TaWN2 [P3m1], +1.6% biaxial strain parallel to (0001), zero out-of-plane strain by PBEsol => density of states within about 0.2 eV of the Fermi energy 0.637 states/eV per atom, energy difference ΔE with respect to the unstrained lattice 10.16 meV/atom, avg. in-plane stress (+ = tension) 7.883 GPa
MoP [P-6m2], +2% biaxial strain parallel to (0001), zero out-of-plane strain by PBEsol => density of states within about 0.2 eV of the Fermi energy 0.433 states/eV per atom, average v_F 5.734 10⁵ m/s, energy difference ΔE with respect to the unstrained lattice 16.22 meV/atom, avg. in-plane stress (+ = tension) 9.087 GPa
CoNi2Pd2 [R3m], on the lattice of CoNi2Cu2 by PBEsol => density of states within about 0.2 eV of the Fermi energy 1.087 states/eV per atom, spin polarization near the Fermi level -62.91 %, maximum local spin moment 1.739 μ_B
TiPd2Zn [Fm-3m] by PBEsol => density of states within about 0.2 eV of the Fermi energy 0.775 states/eV per atom, average v_F 3.621 10⁵ m/s
LaPbAlNbO6 [F-43m], -1.5% (001) biaxial strain by r2SCAN => density of states within about 0.2 eV of the Fermi energy 0.509 states/eV per atom, energy difference ΔE with respect to the unstrained lattice 4.973 meV/atom, avg. in-plane stress (+ = tension) -4.667 GPa
alpha-NbPd3 by AM05 => density of states within about 0.2 eV of the Fermi energy 0.469 states/eV per atom, average v_F 4.538 10⁵ m/s
Fe2CoNi [P2/m] by PBE => density of states within about 0.2 eV of the Fermi energy 0.942 states/eV per atom, average v_F 2.733 10⁵ m/s, spin polarization near the Fermi level -67.34 %, maximum local spin moment 2.671 μ_B
Pt6GaPb [P4/mmm], +1% (100) biaxial strain by PBE => density of states within about 0.2 eV of the Fermi energy 0.535 states/eV per atom, energy difference ΔE with respect to the unstrained lattice 1.782 meV/atom, avg. in-plane stress (+ = tension) 1.656 GPa
NbMoPt6 [P-6m2], under uniaxial strain of +1% in the [0001] direction by r2SCAN => density of states within about 0.2 eV of the Fermi energy 0.519 states/eV per atom, energy difference ΔE with respect to the unstrained lattice 1.522 meV/atom, σ_uniaxial (tensile > 0) 3.240 GPa
OsCoNiSi6 [P3m1] by vdW-DF => density of states within about 0.2 eV of the Fermi energy 0.360 states/eV per atom
Pb4C3Ge [P-4m2], +1.5% biaxial strain in the (001) plane by PBEsol (remark: doubtful) => density of states within about 0.2 eV of the Fermi energy 0.182 states/eV per atom, energy difference ΔE with respect to the unstrained lattice 2.771 meV/atom
AgCuPdSn [R3m], 6 GPa by PBEsol => density of states within about 0.2 eV of the Fermi energy 0.319 states/eV per atom
Tb3Al [Pm-3m], under uniaxial strain of -1% in the [111] direction by rSCAN => density of states within about 0.2 eV of the Fermi energy 0.777 states/eV per atom, average v_F 2.242 10⁵ m/s, spin polarization near the Fermi level 6.71 %, maximum local spin moment 6.093 μ_B
NaSb [P4/mmm] by PBEsol => density of states within about 0.2 eV of the Fermi energy 0.305 states/eV per atom, average v_F 11.76 10⁵ m/s
Mo2Ru2CAs3 [P3m1] by LDA => density of states within about 0.2 eV of the Fermi energy 0.955 states/eV per atom
AgCu2Ge [F-43m], 6 GPa by MS2 => density of states within about 0.2 eV of the Fermi energy 0.217 states/eV per atom, average v_F 10.65 10⁵ m/s
TaSnS2Se2 [P3m1] by optB88-vdW => density of states within about 0.2 eV of the Fermi energy 0.394 states/eV per atom
Rb2WI6 [Fm-3m] by PBE => density of states within about 0.2 eV of the Fermi energy 1.183 states/eV per atom, arithmetic mean of the Voigt and Reuss shear moduli 4.00 GPa, isotropic Young's modulus in the Voigt–Reuss–Hill (VRH) scheme 10.46 GPa, elastic tensor component C11 12.35 GPa, elastic tensor component C12 7.48 GPa, elastic tensor component C44 5.58 GPa
In4Sb3As [P3m1] by PBE+D3 => density of states within about 0.2 eV of the Fermi energy 0.037 states/eV per atom
CaNi5 [P6/mmm] by LDA => density of states within about 0.2 eV of the Fermi energy 1.349 states/eV per atom, maximum local spin moment 0.000 μ_B
PdFePtNi [Pmmm] by PBE => density of states within about 0.2 eV of the Fermi energy 0.806 states/eV per atom, average v_F 3.064 10⁵ m/s, spin polarization near the Fermi level -58.19 %, maximum local spin moment 3.254 μ_B
TiTaRe2 [Pmmm], +2% biaxial strain in the (010) plane, other dimensions held by PBEsol => density of states within about 0.2 eV of the Fermi energy 0.520 states/eV per atom, energy difference ΔE with respect to the unstrained lattice 21.12 meV/atom, avg. in-plane stress (+ = tension) 10.82 GPa
Zr2AlC MAX phase by rev-vdW-DF2 => density of states within about 0.2 eV of the Fermi energy 0.330 states/eV per atom
ZrTi4N5 [I4/m], +2% (001) biaxial strain by r2SCAN => density of states within about 0.2 eV of the Fermi energy 0.447 states/eV per atom, energy difference ΔE with respect to the unstrained lattice 14.72 meV/atom, avg. in-plane stress (+ = tension) 11.21 GPa